We ran r2SCAN+rVV10 on C13H20N2O [P-1] and found that its mean Bader effective charge QB of C is 0.21 e, its mean Bader effective charge QB of H is 0.06 e, its mean Bader effective charge QB of O is -1.26 e and its mean Bader effective charge QB of N is -1.31 e.